Task: estimate the vdW-DF-cx result for Mg₂PCl [No. 160].
Answer: average volume per atom 25.8 Å^3/atom

Task: estimate the PBEsol result for SnLi₂N₂ [No. 164] (applied [0001]–[11̄00] shear of +1.12%).
Answer: calculated band gap Eg 2.04 eV

Q: What does PET-OMAD-S (machine-learned potential) give for Si₄C [No. 8] (under biaxial strain of -0.5% in the (0001) plane)?
A: The strain energy per atom is 0.444 meV atom⁻¹ and the average in-plane stress (σxx + σyy)/2 (tensile > 0) is -0.896 GPa.

Task: estimate the LDA result for ZrSi2O6 [C222].
Answer: formation enthalpy -3.23 eV per atom

Task: estimate the AM05 result for S [No. 154] (remark: doubtful: it relaxed to a cell whose proportions differ from the given one's by over 8%).
Answer: bulk modulus B0 7 GPa
Experimentally, S (orthorhombic, Fddd) has a bulk modulus of 7.7 GPa.

Task: estimate the PBE result for Al₃NiRu [No. 107] (under biaxial strain of -2% in the (110) plane).
Answer: electronic DOS in a window of about ±0.2 eV centered on the Fermi energy 0.313 states/eV per atom, strain energy per atom 11.74 meV atom⁻¹ and average in-plane stress (σxx + σyy)/2 (tensile > 0) -7.147 GPa

Q: What does vdW-DF give for SrAs₂O₆ [No. 162]?
A: The average volume per atom is 13.7 Å^3/atom.

Q: What does PET-OMat-S (machine-learned potential) give for Cd₂STe [No. 160]?
A: The C44 is 8.84 GPa, the Hill-averaged Poisson ratio is 0.365, the vL (polycrystal) is 3.354 km/s, the transverse elastic wave velocity in the polycrystal is 1.545 km/s and the θD^el is 164.9 K.